Crystal & Space group & Case & Functional & Remark & A$_{iso}$(¹³C) [MHz] & Dipolar part of the ¹³C hyperfine interaction, (A∥ − A$_{iso}$)/2 [MHz] \\
\hline
4H-silicon carbide & P6$_{3}$mc & pair made of a N atom occupying a C lattice site and an O interstitial ($\mathrm{N_{C}}$–$\mathrm{O_{i}}$), 4H polytype, charge 0, spin 1/2, on the quasi-cubic site of C, about Cs symmetry, nucleus: C with 4 Si at 1.88 to 1.91 Å, 3.51 Å from the atom with the most spin, mean of 2 alike & r2SCAN on HSE06 geometries & this charge is never the stable one; in a test radical the isotropic part was over 25% off the all-electron value & 18.0 & 0.24 \\